According to PBEsol on HSE06 geometries, an O vacancy defect in theta-Al$_{2}$O$_{3}$ (space group C2/m, monoclinic) (charge +1, spin 1/2, on the O site with 3 Al at a mean 1.83 Å, about Cs symmetry, nucleus: Al with 5 O at 1.84 to 1.97 Å, 3.43 Å from the atom with the most spin, mean of 2 alike) (remark: this charge is never the stable one; the isotropic part lacks core polarization) has a ²⁷Al isotropic hyperfine coupling constant of 54.3 MHz and an axial part b of the aluminum-27 hyperfine interaction (A∥ = A$_{iso}$ + 2b) of 6.08 MHz. According to DFT-HSE06, a pair made of a H interstitial and an Al vacancy defect in wurtzite AlN (space group P6$_{3}$mc, hexagonal) (charge +1, spin 3/2, about Cs symmetry, nucleus: Al with 4 N at 1.87 to 1.89 Å, 1.89 Å from the atom with the most spin, mean of 2 alike) (remark: a state with opposed spins is lower; the ground state is unsure; the isotropic part lacks core polarization) has a ²⁷Al isotropic hyperfine coupling constant of -9.65 MHz and an axial part b of the aluminum-27 hyperfine interaction (A∥ = A$_{iso}$ + 2b) of 0.30 MHz.